First-principles data

interstitial C in a bcc Mo Σ27 (1 -4 1)/(-11 -4 5) asymmetric GB with 35.4° misorientation, site ranked 43 of 67 from the most stable by a learned potential, 0.79 solute atoms per nm² / r2SCAN (remark: not checked against measurements) / impurity segregation energy from the most stable site in the molybdenum bulk (negative if the impurity is bound) -0.56 eV